DFT results

Within r²SCAN on HSE06 geometries, substitutional sodium on the gallium site in gallium monoarsenide (charge -1, spin 1/2, about C3v symmetry, nucleus: Ga with 4 As at 2.44 to 2.45 Å, 5.84 Å from the atom with the most spin, mean of 3 alike) is found to have a net spin on the atom (in its Voronoi cell) of 0.013 electrons.